Simulation summary

compound; system; method; result
bare Si(100)-p(2×2) with buckled dimers; reaction AlEt3 → AlEt2* + Et* (dissociative adsorption), A_cell = 1.18 nm²; r2SCAN+rVV10; dipole change Δp along the outward normal, adsorbed products vs. surface before the step 0.46 e Å
α-cristobalite SiO2(101) slab terminated by 4.9 single Si–OH groups per nm² of surface; "etch step (*O)SnF3 + HF(g) → *OH + SnF4(g) (HF breaking the last Sn-O back bond; once the site has reacted with 2 HF; Sn in place of the reacting Si atom; the site also has a dative bond to *OH), A_cell = 1.63 nm²"; r2SCAN+rVV10; change in outward dipole moment per cell after the reaction step and removal of any gaseous product, relative to the surface before the step 0.83 e Å